Computed values

formula; symmetry; system; theory; remark; result
CH₃O adsorbed on Mo(321) already carrying 2.7 CH₂CHCH₂ adsorbates per square nanometre; -; lateral cell area: 1.11 nm²; rev-vdW-DF2; the layer rearranges into a higher form than its reference, and a lower one may exist; "total net Bader charge summed over the adsorbate atoms -0.62 e; work function change upon adsorption, ΔΦ -0.12 eV; maximum harmonic vibrational wavenumber of the adsorbate 2979 cm⁻¹"
Zn-decorated Σ3(111)/[11̄0] coherent twin GB in fcc-Rh; -; dopant on Rh site, 3.2 dopant atoms/nm²; r2SCAN + Landauer transport; "this method missed its lab check on pure metals' clean boundaries; may not be converged"; "solute-induced increase in specific grain boundary resistance 0.183 fΩ m²; area-normalized resistance 0.257 fΩ m²; electron reflection coefficient R (mean) 36.2 %; Landauer G/A 1.411 ×10¹⁵ S/m²"
Au(100) + 11.9 F/nm² (adsorbed on the bare surface); -; A = 1.34 nm² per surface cell; r2SCAN+rVV10; a rebuilt layer, which a real surface needn't reach; "mean q_Bader(Au) before modification, lifted surface Au bonded to 2 added F atoms -0.04 e; mean Bader charge on the modified surface, lifted Au bonded to 2 added F 0.75 e; mean interatomic distance r(Au–Au) in the intact back bonds before the surface is modified, for a lifted surface Au that goes on to bind 2 added F 2.899 Å; average length of the intact Au–Au back bonds after surface modification, for a lifted surface Au bonded to 2 added F 2.782 Å"
layered hexagonal (held flat) AlN with Mg on 25% of the cation sites and Hf on 25% of the cation sites, with the dopants filling adjacent basal planes in turn; -; Al₂₄Mg₁₂Hf₁₂N₄₈ supercell, cell shape and volume relaxed to zero stress; r2SCAN+rVV10; -; "effective coordination number of Mg 4.5; mean interatomic distance from Mg to its bonded neighbors 2.090 Å; effective coordination number of Hf 4.7; mean interatomic distance from Hf to its bonded neighbors 2.073 Å; effective coordination number of Al 4.6; mean interatomic distance from Al to its bonded neighbors 2.000 Å"
dissociation of adsorbed AlH(CH₃)₂ into adsorbed AlH(CH₃) and CH₃ on mixed Al/Rh-terminated RhAl(110) precovered with 15.8 aluminum atoms per nm²; -; lateral cell area: 1.01 nm²; harmonic transition-state theory on optB88-vdW//rev-vdW-DF2; "the same calculation in rev-vdW-DF2 missed its lab check on clean surfaces' barriers; the surface itself rearranges; an adsorbed state may be short-lived"; log10 of the backward rate constant in site⁻¹ s⁻¹ at 300 °C and unit coverages 10.1
AlF₃/α-AlF₃(011̄2) with one AlF₃ unit added; -; reaction Al* + 3 F* + CH3CN(g) → AlF3(CH3CN)(g) at the added Al atom (originally bonded to 5 F), A = 1.92 nm² per surface cell; HSE06-D3(BJ)//r2SCAN+rVV10; not checked against measurements; overall reaction energy per atom removed 1.76 eV
S segregated to a substitutional site at the Σ5 (210)[001] STGB in fcc Cu; -; 30-site bicrystal, 3.6 Å wide at its narrowest, GBs every 12 Å, one S atom per 0.14 nm² of GB, strained along the GB normal at 0 K with lateral lattice constants fixed, ε = 0 at the pristine bicrystal length, positive = tensile; RPBE; not fully relaxed; "normal stress σ_n (ε = 12%) 3.4 GPa; normal stress σ_n (ε = 22.5%) 6.4 GPa; normal stress σ_n (ε = 24%) 5.3 GPa"
amorphous In-Zn mixed oxide with a molar In-to-Zn ratio of 1:1; -; "In atom (bonded to 5 O; 3.80 Å from the defect) at an O vacancy (charge +2; the missing O was bonded to 1 In and 3 Zn; nearest metals In at 1.9 Å, Zn at 2.2 Å, Zn at 2.6 Å, Zn at 3.0 Å and Zn at 3.3 Å)"; LAK on r2SCAN geometries; "such values missed their lab check, which had only other elements; a learned potential made the glass; includes a lasting rearrangement of the glass; the sign means little, as η is near 1"; ¹¹⁵In quadrupolar coupling constant C_Q -231 MHz
HfO2; Pca21; Y on Hf's site next to Zr on Hf's site, charge 0, spin 1/2, about C1 symmetry, nucleus: Y with 7 O at 2.15 to 2.43 Å, part of the defect, 4.67 Å from the atom with the most spin; DD-PBE0 on HSE06 geometries; "the electron may be partly the host's own; the isotropic part lacks core polarization"; "isotropic hyperfine constant a of yttrium-89 -2.56 MHz; Y-89 axial HFCC b (A∥ = a_iso + 2b) -1.65 MHz"
amorphous In-Ga-Zn oxide (In:Ga:Zn = 1:1:2); -; "Zn atom (neighbours O at 1.94, 2.01, 2.04 and 2.07 Å; nearest metal Zn at 2.89 Å; 5.28 Å from the defect) at an O vacancy (charge +1; the missing O was bonded to 2 Ga and 1 Zn; nearest metals Ga at 1.9 Å, Zn at 2.3 Å, Ga at 2.4 Å, Zn at 3.1 Å and Ga at 3.5 Å)"; LAK on r2SCAN geometries; "not checked against measurements; a learned potential made the glass; the isotropic part lacks core polarization; this form is never the stable one in HSE06"; "A_iso(⁶⁷Zn) 24.5 MHz; principal value of A(⁶⁷Zn) with the smallest magnitude 23.3 MHz; intermediate-magnitude ⁶⁷Zn A-tensor principal component 23.9 MHz; ⁶⁷Zn hyperfine principal value (largest in magnitude) 26.2 MHz"
Co(CO)₃(NO)* on Al/Co-terminated CoAl(110) precovered with 4.4 CO/nm²; -; lateral cell area: 0.91 nm²; r2SCAN+rVV10//rev-vdW-DF2; "the same calculation in rev-vdW-DF2 missed its lab check on clean surfaces; an adsorbed state may be short-lived; the slab's lower magnetic state isn't used"; change in E_ads with respect to the pristine surface (positive = less strongly bound) 0.02 eV
bixbyite indium oxide; -; As substitutional on O (As_O), spin-polarized, total moment 0 μB at charge state +3 and 1 μB at charge state +2, not the lowest-energy structure but a metastable one at charge state +3; HISS; "it has rearranged away from the named sites; a lower electronic state was found; one charge is never the lowest (negative U); such values missed their lab check"; vertical photoionisation energy for electron release from charge state +2 3.45 eV